PtSn2Nb2S10 (Cm) by PET-MAD-S 1.6+D3(BJ) (machine-learned potential) -> lowest q = 0 optical phonon frequency ν_opt (minus sign if imaginary) 34.94 cm⁻¹
CdHg2Zn2Te5 (R3m) by SevenNet-0 (machine-learned potential) -> lowest q = 0 optical phonon frequency ν_opt (minus sign if imaginary) 17.68 cm⁻¹
Ba2HfSe4 (I4/mmm) by PBEsol -> lowest q = 0 optical phonon frequency ν_opt (minus sign if imaginary) -34.19 cm⁻¹
MgPtPdAl (No. 216) by PBEsol -> lowest q = 0 optical phonon frequency ν_opt (minus sign if imaginary) 113.8 cm⁻¹
ZrNbN (P4/nmm) by SevenNet-0 (machine-learned potential) -> lowest q = 0 optical phonon frequency ν_opt (minus sign if imaginary) 91.38 cm⁻¹
Ca2Ir2InSn3 (No. 8) by PBEsol -> lowest q = 0 optical phonon frequency ν_opt (minus sign if imaginary) 75.72 cm⁻¹
GaAlNAs (P2221) by PET-OMAD-S (machine-learned potential) -> lowest q = 0 optical phonon frequency ν_opt (minus sign if imaginary) 102.8 cm⁻¹
Hf2Mo2C3 (C2/m) by PBEsol -> lowest q = 0 optical phonon frequency ν_opt (minus sign if imaginary) 141.3 cm⁻¹